- α-Al2O3 (space group #167), H-Cl pair (H_i–Cl_O), charge 0: r2SCAN (remark: such values missed their lab check, which had only other elements) initial-state ΔBE(Al 2p) vs. defect-free crystal (single atom at r = 0.8 Å from defect center) -0.02 eV, initial-state ΔBE(Al 2p) vs. defect-free crystal (single atom at r = 2.5 Å from defect center) 0.17 eV, initial-state ΔBE(Al 2p) vs. defect-free crystal (single atom at r = 3.2 Å from defect center) 0.17 eV, initial-state ΔBE(Al 2p) vs. defect-free crystal (single atom at r = 3.4 Å from defect center) 0.04 eV, initial-state ΔBE(Al 2p) vs. defect-free crystal (single atom at r = 3.6 Å from defect center) 0.22 eV
- wurtzite AlN (space group #186), O-Ge pair (ON–GeAl), charge 0: r2SCAN (remark: such values missed their lab check, which had only other elements) initial-state Al 2p core-level shift (CLS) in binding energy vs. pristine bulk, mean over 2 atoms 2.2 Å from the defect centre 0.28 eV, initial-state ΔBE(Al 2p) vs. defect-free crystal (single atom at r = 2.3 Å from defect center) 0.15 eV, initial-state ΔBE(Al 2p) vs. defect-free crystal (single atom at r = 2.9 Å from defect center) 0.14 eV, initial-state Al 2p core-level shift (CLS) in binding energy vs. pristine bulk, mean over 3 atoms 4.1 Å from the defect centre -0.01 eV, initial-state ΔBE(Al 2p) vs. defect-free crystal (single atom at r = 5.2 Å from defect center) -0.23 eV